Simulation summary

Formula; Symmetry; Case; Theory; Result
BaxSr1−xS3 (x = 0.5); P-42_1m, no. 113; randomly mixed alloy; HSE06; gaps to the conduction edge at other points (near k = (0, 0, 0.13)) 2.54 eV
GaAl3As4; P-43m; O on As's site; r2SCAN with HSE06 band edges; "transition level above valence band (+1/0) 1.26 eV; transition level below conduction band (+1/0) 0.64 eV; transition level above valence band (0/-1) 1.29 eV; transition level below conduction band (0/-1) 0.61 eV"